Simulation summary

Crystal & Space group & Method & ∂Eg/∂p [meV/GPa] & Calculated slope of Eg versus the natural logarithm of volume [eV] & Calculated direct-gap volume deformation potential aV [eV] & Modulus of hydrostatic compression [GPa] \\
\hline
BaAg2Se2 & C2/c & r²SCAN+rVV10 & 47.4 & -1.99 & -2.60 & 42.0 \\